{"compound": "amorphous B33Al23Mo22W22", "method": "r2SCAN", "remark": "a learned potential made the glass", "mass density (ρ) [g/cm³]": 9.394, "average coordination number Z": 11.3, "average bond length [Å]": 2.587, "energy of formation from the elements [eV atom⁻¹]": -0.00349}
{"compound": "a-B0.53Al0.31Si0.16O1.23N0.23", "method": "r²SCAN+rVV10", "remark": "a learned potential made the glass", "mass density (ρ) [g/cm³]": 2.450, "elastic modulus (E) [GPa]": 86.7, "average cation CN": 3.61, "average bond length [Å]": 1.596, "energy of formation from the elements [eV atom⁻¹]": -2.48}
{"compound": "a-Si0.31Al0.29B0.29La0.11O0.69N0.64", "method": "r²SCAN+rVV10", "remark": "a learned potential made the glass", "mass density (ρ) [g/cm³]": 3.278, "elastic modulus (E) [GPa]": 122, "average cation CN": 4.07, "average bond length [Å]": 1.849, "energy of formation from the elements [eV atom⁻¹]": -2.09}
{"compound": "amorphous Si53B36La11 oxynitride with 48% N", "method": "r²SCAN+rVV10", "remark": "a learned potential made the glass", "mass density (ρ) [g/cm³]": 3.044, "elastic modulus (E) [GPa]": 108, "average cation CN": 3.92, "average bond length [Å]": 1.791, "energy of formation from the elements [eV atom⁻¹]": -1.98}
{"compound": "a-Al2O3-TiO2-ZrO2 (molar ratio 39.9:51.7:8.4)", "method": "r²SCAN+rVV10", "remark": "a learned potential made the glass", "mass density (ρ) [g/cm³]": 3.635, "elastic modulus (E) [GPa]": 142, "average cation CN": 5.10, "average bond length [Å]": 1.890, "energy of formation from the elements [eV atom⁻¹]": -3.27}
{"compound": "a-TiO2-Ta2O5-Nb2O5 (molar ratio 75.8:20.5:3.7)", "method": "r²SCAN+rVV10", "remark": "a learned potential made the glass", "mass density (ρ) [g/cm³]": 5.420, "elastic modulus (E) [GPa]": 105, "average cation CN": 5.58, "average bond length [Å]": 1.944, "energy of formation from the elements [eV atom⁻¹]": -3.16}
{"compound": "a-B2O3-P2O5-Al2O3 (molar ratio 66:19:15)", "method": "r²SCAN+rVV10", "remark": "a learned potential made the glass", "mass density (ρ) [g/cm³]": 2.144, "elastic modulus (E) [GPa]": 40.1, "average cation CN": 3.44, "average bond length [Å]": 1.481, "energy of formation from the elements [eV atom⁻¹]": -2.57}
{"compound": "a-Si0.63Ca0.37O0.62N0.67", "method": "r²SCAN+rVV10", "remark": "a learned potential made the glass", "mass density (ρ) [g/cm³]": 2.924, "elastic modulus (E) [GPa]": 125, "average cation CN": 4.79, "average bond length [Å]": 2.062, "energy of formation from the elements [eV atom⁻¹]": -2.16}
{"compound": "a-Al2O3-MgO-P2O5 (molar ratio 52.8:40:7.2)", "method": "r²SCAN+rVV10", "remark": "a learned potential made the glass", "mass density (ρ) [g/cm³]": 2.953, "elastic modulus (E) [GPa]": 123, "average cation CN": 4.48, "average bond length [Å]": 1.838, "energy of formation from the elements [eV atom⁻¹]": -3.08}
{"compound": "a-Te36.1As27Ge18Sb11Se7.9", "method": "a learned potential", "mass density (ρ) [g/cm³]": 5.217, "total atomic number density [atoms/nm³]": 31.74, "MCN": 2.879}
{"compound": "amorphous Ge35Sb16Te49", "method": "r²SCAN+rVV10", "remark": "a learned potential made the glass", "mass density (ρ) [g/cm³]": 5.690, "elastic modulus (E) [GPa]": 28.2, "average coordination number Z": 2.91, "average bond length [Å]": 2.758, "energy of formation from the elements [eV atom⁻¹]": 0.0577}
{"compound": "amorphous Si74Y17Al9 oxynitride with 69% N", "method": "r²SCAN+rVV10", "remark": "a learned potential made the glass", "mass density (ρ) [g/cm³]": 3.457, "elastic modulus (E) [GPa]": 184, "average cation CN": 4.43, "average bond length [Å]": 1.896, "energy of formation from the elements [eV atom⁻¹]": -1.80}
{"compound": "amorphous Hf80Mg12Sr8 oxynitride with 6% N", "method": "r²SCAN+rVV10", "remark": "a learned potential made the glass", "mass density (ρ) [g/cm³]": 8.637, "elastic modulus (E) [GPa]": 142, "average cation CN": 6.23, "average bond length [Å]": 2.150, "energy of formation from the elements [eV atom⁻¹]": -3.51}
{"compound": "a-Ta2O5-Al2O3-HfO2 (molar ratio 47.1:18.2:34.7)", "method": "r²SCAN+rVV10", "remark": "a learned potential made the glass", "mass density (ρ) [g/cm³]": 7.408, "elastic modulus (E) [GPa]": 118, "average cation CN": 5.71, "average bond length [Å]": 1.980, "energy of formation from the elements [eV atom⁻¹]": -3.18}
{"compound": "a-ZnO-SnO2-SiO2-WO3 (molar ratio 46:23:17:14)", "method": "r²SCAN+rVV10", "remark": "a learned potential made the glass", "mass density (ρ) [g/cm³]": 5.466, "elastic modulus (E) [GPa]": 79.2, "average cation CN": 4.67, "average bond length [Å]": 1.928, "energy of formation from the elements [eV atom⁻¹]": -2.01}
{"compound": "a-HfO2-Al2O3-Ta2O5 (molar ratio 60.1:21.7:18.2)", "method": "r²SCAN+rVV10", "remark": "a learned potential made the glass", "mass density (ρ) [g/cm³]": 7.436, "elastic modulus (E) [GPa]": 137, "average cation CN": 5.70, "average bond length [Å]": 2.000, "energy of formation from the elements [eV atom⁻¹]": -3.37}
{"compound": "a-In2O3-HfO2-ZnO (molar ratio 49.3:41.8:9)", "method": "r²SCAN+rVV10", "remark": "a learned potential made the glass", "mass density (ρ) [g/cm³]": 7.564, "elastic modulus (E) [GPa]": 115, "average cation CN": 5.75, "average bond length [Å]": 2.134, "energy of formation from the elements [eV atom⁻¹]": -2.38}
{"compound": "amorphous La64Mg29Si7 oxide", "method": "r²SCAN+rVV10", "remark": "a learned potential made the glass", "mass density (ρ) [g/cm³]": 5.467, "elastic modulus (E) [GPa]": 80.7, "average cation CN": 5.74, "average bond length [Å]": 2.327, "energy of formation from the elements [eV atom⁻¹]": -3.41}
{"compound": "a-GeO2-ZnO-BaO (molar ratio 79:11:10)", "method": "r²SCAN+rVV10", "remark": "a learned potential made the glass", "mass density (ρ) [g/cm³]": 4.329, "elastic modulus (E) [GPa]": 54.6, "average cation CN": 4.61, "average bond length [Å]": 1.982, "energy of formation from the elements [eV atom⁻¹]": -1.85}
{"compound": "a-ZrO2-La2O3-SiO2 (molar ratio 74.3:9.3:16.4)", "method": "r²SCAN+rVV10", "remark": "a learned potential made the glass", "mass density (ρ) [g/cm³]": 5.280, "elastic modulus (E) [GPa]": 110, "average cation CN": 6.26, "average bond length [Å]": 2.167, "energy of formation from the elements [eV atom⁻¹]": -3.59}
{"compound": "a-Al2O3-La2O3-Sc2O3-SiO2 (molar ratio 43.5:17.4:13:26.1)", "method": "a learned potential", "mass density (ρ) [g/cm³]": 3.773, "total atomic number density [atoms/nm³]": 75.56, "average cation coordination": 5.046}
{"compound": "a-Se60As22In18", "method": "r²SCAN+rVV10", "remark": "a learned potential made the glass", "mass density (ρ) [g/cm³]": 4.910, "elastic modulus (E) [GPa]": 22.4, "average coordination number Z": 3.08, "average bond length [Å]": 2.594, "energy of formation from the elements [eV atom⁻¹]": -0.272}
{"compound": "a-HfO2-ZrO2-La2O3-MgO (molar ratio 42.5:32.4:11.7:13.4)", "method": "r²SCAN+rVV10", "remark": "a learned potential made the glass", "mass density (ρ) [g/cm³]": 7.063, "elastic modulus (E) [GPa]": 125, "average cation CN": 6.35, "average bond length [Å]": 2.200, "energy of formation from the elements [eV atom⁻¹]": -3.66}
{"compound": "a-SnO2-In2O3-ZnO-Ga2O3 (molar ratio 37.7:18.2:32.5:11.7)", "method": "r²SCAN+rVV10", "remark": "a learned potential made the glass", "mass density (ρ) [g/cm³]": 6.286, "elastic modulus (E) [GPa]": 115, "average cation CN": 5.26, "average bond length [Å]": 2.057, "energy of formation from the elements [eV atom⁻¹]": -1.77}
{"compound": "a-HfO2-Lu2O3-SiO2 (molar ratio 69.9:22.7:7.4)", "method": "r²SCAN+rVV10", "remark": "a learned potential made the glass", "mass density (ρ) [g/cm³]": 8.906, "elastic modulus (E) [GPa]": 126, "average cation CN": 6.14, "average bond length [Å]": 2.141, "energy of formation from the elements [eV atom⁻¹]": -3.70}
{"compound": "amorphous Si56Y26Al18 oxynitride with 19% N", "method": "a learned potential", "mass density (ρ) [g/cm³]": 3.358, "total atomic number density [atoms/nm³]": 76.84, "average cation coordination": 4.704}
{"compound": "a-Te64Sb22Ge14", "method": "r²SCAN+rVV10", "remark": "a learned potential made the glass", "mass density (ρ) [g/cm³]": 5.731, "elastic modulus (E) [GPa]": 21.3, "average coordination number Z": 2.71, "average bond length [Å]": 2.823, "energy of formation from the elements [eV atom⁻¹]": 0.0239}
{"compound": "amorphous Hf67Al33 oxide", "method": "r²SCAN+rVV10", "remark": "a learned potential made the glass", "mass density (ρ) [g/cm³]": 7.793, "elastic modulus (E) [GPa]": 152, "average cation CN": 5.82, "average bond length [Å]": 2.026, "energy of formation from the elements [eV atom⁻¹]": -3.57}
{"compound": "a-ZrO2-La2O3 (molar ratio 69.3:30.7)", "method": "r²SCAN+rVV10", "remark": "a learned potential made the glass", "mass density (ρ) [g/cm³]": 5.761, "elastic modulus (E) [GPa]": 97.6, "average cation CN": 6.45, "average bond length [Å]": 2.297, "energy of formation from the elements [eV atom⁻¹]": -3.72}
{"compound": "a-Hf0.58La0.42O1.56N0.15", "method": "r²SCAN+rVV10", "remark": "a learned potential made the glass", "mass density (ρ) [g/cm³]": 8.083, "elastic modulus (E) [GPa]": 113, "average cation CN": 6.42, "average bond length [Å]": 2.287, "energy of formation from the elements [eV atom⁻¹]": -3.57}
{"compound": "a-Al2O3-La2O3 (molar ratio 75:25)", "method": "r²SCAN+rVV10", "remark": "a learned potential made the glass", "mass density (ρ) [g/cm³]": 4.178, "elastic modulus (E) [GPa]": 113, "average cation CN": 5.10, "average bond length [Å]": 2.049, "energy of formation from the elements [eV atom⁻¹]": -3.38}
{"compound": "amorphous Sb38Ge26S36", "method": "r²SCAN+rVV10", "remark": "a learned potential made the glass", "mass density (ρ) [g/cm³]": 4.670, "elastic modulus (E) [GPa]": 33.5, "average coordination number Z": 2.95, "average bond length [Å]": 2.556, "energy of formation from the elements [eV atom⁻¹]": -0.0701}